{"compound": "amorphous multicomponent oxide with In, Ga and Zn cations in a mole ratio of 2:1:3", "system": "hydroxyl's H at an O vacancy holding two H (charge +2)", "method": "DFT (r2SCAN)", "remark": "such values missed their lab check, which had only other elements; a learned potential made the glass; some sites include a lasting rearrangement of the glass", "mean magnitude of the ²H quadrupolar coupling constant C_Q over 7 sites [MHz]": 0.215, "smallest absolute ²H quadrupole coupling constant C_Q among 7 sites [MHz]": 0.120, "maximum magnitude of the ²H quadrupolar coupling constant C_Q over 7 sites [MHz]": 0.300, "1σ variation over 7 sites in the unsigned ²H NMR quadrupolar coupling C_Q [MHz]": 0.066}
{"compound": "a-GaZnO (Ga:Zn = 1:5)", "system": "H on metal at an O vacancy holding one H (charge -1; with two electrons trapped on metals)", "method": "LAK on r2SCAN geometries", "remark": "such values missed their lab check, which had only other elements; a learned potential made the glass; some sites may ionize in a larger cell; some sites aren't minima in HSE06; most sites are probably less stable than at charge +1", "mean magnitude of the nuclear quadrupole coupling constant C_Q of ²H over the 6 sites bonded to 3 Zn [MHz]": 0.043}
{"compound": "a-GaZnO (Ga:Zn = 5:1)", "system": "H on metal at an O vacancy holding two H (charge +2)", "method": "HSE06 on r2SCAN geometries", "remark": "such values missed their lab check, which had only other elements; a learned potential made the glass", "mean magnitude of the ²H quadrupolar coupling constant C_Q over 8 sites [MHz]": 0.086, "smallest absolute ²H quadrupole coupling constant C_Q among 8 sites [MHz]": 0.068, "maximum magnitude of the ²H quadrupolar coupling constant C_Q over 8 sites [MHz]": 0.108, "1σ variation over 8 sites in the unsigned ²H NMR quadrupolar coupling C_Q [MHz]": 0.014}
{"compound": "amorphous multicomponent oxide with In, Ga and Zn cations in a mole ratio of 2:3:1", "system": "H on metal at an O vacancy holding one H (charge -1; with two electrons trapped on metals)", "method": "HSE06 on r2SCAN geometries", "remark": "such values missed their lab check, which had only other elements; a learned potential made the glass; some sites may ionize in a larger cell; some sites aren't minima in HSE06; some sites include a lasting rearrangement of the glass; most sites are probably less stable than at charge +1", "mean magnitude of the ²H quadrupolar coupling constant C_Q over 30 sites [MHz]": 0.068, "smallest absolute ²H quadrupole coupling constant C_Q among 30 sites [MHz]": 0.036, "maximum magnitude of the ²H quadrupolar coupling constant C_Q over 30 sites [MHz]": 0.112, "1σ variation over 30 sites in the unsigned ²H NMR quadrupolar coupling C_Q [MHz]": 0.020, "mean magnitude of the nuclear quadrupole coupling constant C_Q of ²H over the 7 sites bonded to 1 Ga [MHz]": 0.078, "mean magnitude of the nuclear quadrupole coupling constant C_Q of ²H over the 3 sites bonded to 2 Ga [MHz]": 0.093}
{"compound": "amorphous In-Ga-Zn oxide (In:Ga:Zn = 1:1:2)", "system": "H on metal at an O vacancy holding one H (charge +1)", "method": "HSE06 on r2SCAN geometries", "remark": "such values missed their lab check, which had only other elements; a learned potential made the glass; some sites include a lasting rearrangement of the glass", "mean magnitude of the nuclear quadrupole coupling constant C_Q of ²H over the 4 sites bonded to 2 Zn [MHz]": 0.051}
{"compound": "amorphous In-Ga-Zn oxide (In:Ga:Zn = 1:4:1)", "system": "hydroxyl's H at interstitial H (charge +1)", "method": "HSE06 on r2SCAN geometries", "remark": "such values missed their lab check, which had only other elements; a learned potential made the glass; some sites include a lasting rearrangement of the glass", "unsigned quadrupolar coupling C_Q of the ²H nucleus, average of the 6 sites where its oxygen atom has bonds to 1 In and 1 Ga [MHz]": 0.252, "unsigned quadrupolar coupling C_Q of the ²H nucleus, average of the 3 sites where its oxygen atom has bonds to 1 In and 2 Ga [MHz]": 0.189, "size of the quadrupole coupling C_Q of ²H (mean over the 4 sites where its O is bonded to 1 In, 1 Ga and 1 Zn) [MHz]": 0.245}
{"compound": "a-GaZnO (Ga:Zn = 2:1)", "system": "hydroxyl's H at interstitial H (charge +1)", "method": "DFT (r2SCAN)", "remark": "such values missed their lab check, which had only other elements; a learned potential made the glass; some sites include a lasting rearrangement of the glass", "mean magnitude of the ²H quadrupolar coupling constant C_Q over 32 sites [MHz]": 0.225, "smallest absolute ²H quadrupole coupling constant C_Q among 32 sites [MHz]": 0.106, "maximum magnitude of the ²H quadrupolar coupling constant C_Q over 32 sites [MHz]": 0.292, "1σ variation over 32 sites in the unsigned ²H NMR quadrupolar coupling C_Q [MHz]": 0.049, "²H NQCC magnitude abs(C_Q), averaged over the 12 sites where its O is bonded to 2 Ga [MHz]": 0.199, "unsigned quadrupolar coupling C_Q of the ²H nucleus, average of the 10 sites where its oxygen atom has bonds to 1 Ga and 1 Zn [MHz]": 0.247}
{"compound": "a-GaZnO (Ga:Zn = 1:2)", "system": "hydroxyl's H at interstitial H (charge -1; with two electrons trapped on metals)", "method": "HSE06 on r2SCAN geometries", "remark": "such values missed their lab check, which had only other elements; a learned potential made the glass; some sites may ionize in a larger cell; some sites aren't minima in HSE06; most sites include a lasting rearrangement of the glass; most sites are probably less stable than at charge +1", "unsigned quadrupolar coupling C_Q of the ²H nucleus, average of the 10 sites where its oxygen atom has bonds to 1 Ga and 2 Zn [MHz]": 0.218, "²H NQCC magnitude abs(C_Q), averaged over the 6 sites where its O is bonded to 2 Zn [MHz]": 0.274, "²H NQCC magnitude abs(C_Q), averaged over the 8 sites where its O is bonded to 3 Zn [MHz]": 0.241}
{"compound": "a-InGaO (In:Ga = 1:1)", "system": "H on metal at an O vacancy holding one H (charge +1)", "method": "DFT (r2SCAN)", "remark": "such values missed their lab check, which had only other elements; a learned potential made the glass; some sites aren't minima in HSE06; some sites include a lasting rearrangement of the glass", "size of the quadrupole coupling C_Q of ²H, mean over the 14 sites where it's bonded to 1 In and 1 Ga [MHz]": 0.070}
{"compound": "a-InZnO (In:Zn = 1:5)", "system": "hydroxyl's H at interstitial H (charge +1)", "method": "HSE06 on r2SCAN geometries", "remark": "such values missed their lab check, which had only other elements; a learned potential made the glass; some sites include a lasting rearrangement of the glass", "mean magnitude of the ²H quadrupolar coupling constant C_Q over 27 sites [MHz]": 0.224, "smallest absolute ²H quadrupole coupling constant C_Q among 27 sites [MHz]": 0.128, "maximum magnitude of the ²H quadrupolar coupling constant C_Q over 27 sites [MHz]": 0.310, "1σ variation over 27 sites in the unsigned ²H NMR quadrupolar coupling C_Q [MHz]": 0.057, "unsigned quadrupolar coupling C_Q of the ²H nucleus, average of the 6 sites where its oxygen atom has bonds to 1 In and 2 Zn [MHz]": 0.218, "²H NQCC magnitude abs(C_Q), averaged over the 19 sites where its O is bonded to 3 Zn [MHz]": 0.228}
{"compound": "amorphous multicomponent oxide with In, Ga and Zn cations in a mole ratio of 3:1:1", "system": "H on metal at an O vacancy holding one H (charge +1)", "method": "HSE06 on r2SCAN geometries", "remark": "such values missed their lab check, which had only other elements; a learned potential made the glass; some sites include a lasting rearrangement of the glass", "mean magnitude of the ²H quadrupolar coupling constant C_Q over 24 sites [MHz]": 0.053, "smallest absolute ²H quadrupole coupling constant C_Q among 24 sites [MHz]": 0.017, "maximum magnitude of the ²H quadrupolar coupling constant C_Q over 24 sites [MHz]": 0.090, "1σ variation over 24 sites in the unsigned ²H NMR quadrupolar coupling C_Q [MHz]": 0.017, "mean magnitude of the nuclear quadrupole coupling constant C_Q of ²H over the 7 sites bonded to 2 In [MHz]": 0.052, "size of the quadrupole coupling C_Q of ²H, mean over the 7 sites where it's bonded to 1 In and 1 Ga [MHz]": 0.060}
{"compound": "amorphous multicomponent oxide with In, Ga and Zn cations in a mole ratio of 1:3:2", "system": "H on metal at an O vacancy holding one H (charge +1)", "method": "DFT (r2SCAN)", "remark": "such values missed their lab check, which had only other elements; a learned potential made the glass; some sites include a lasting rearrangement of the glass", "mean magnitude of the ²H quadrupolar coupling constant C_Q over 24 sites [MHz]": 0.063, "smallest absolute ²H quadrupole coupling constant C_Q among 24 sites [MHz]": 0.032, "maximum magnitude of the ²H quadrupolar coupling constant C_Q over 24 sites [MHz]": 0.089, "1σ variation over 24 sites in the unsigned ²H NMR quadrupolar coupling C_Q [MHz]": 0.015, "mean magnitude of the nuclear quadrupole coupling constant C_Q of ²H over the 6 sites bonded to 2 Ga [MHz]": 0.071, "size of the quadrupole coupling C_Q of ²H, mean over the 6 sites where it's bonded to 1 Ga and 1 Zn [MHz]": 0.076}